According to r2SCAN, Al2SiO5 (space group No. 58) (4 GPa) has an E_onset (α = 10 μm⁻¹) of 8.128 eV, a reflectance at 589 nm of 5.673 %, a refractive index at 589 nm of 1.625, an extinction coefficient at 589 nm of 0.000, a refractive index at 193 nm of 1.801 and an extinction coefficient at 193 nm of 0.028. Measurements on Al2SiO5 (andalusite, Pnnm) at ambient pressure find a refractive index of 1.63 (mean of principal indices).
According to MACE-MPA-0 (machine-learned potential), K2SiAsP (space group Ima2) (-1.6% uniaxial strain along [001]) has a cell volume per atom of 28.5 Å³/atom.
At the PBEsol level, Ga5N2AsSb2 (space group I-4m2) shows a density of states within about 0.2 eV of the Fermi energy of 0.159 states/eV per atom.
At the SCAN level, ordered Sn0.5Ge0.5Se (space group No. 5) (remark: doubtful: it includes the strain energy of another functional's geometry) shows a heat of formation of -0.27 eV per atom.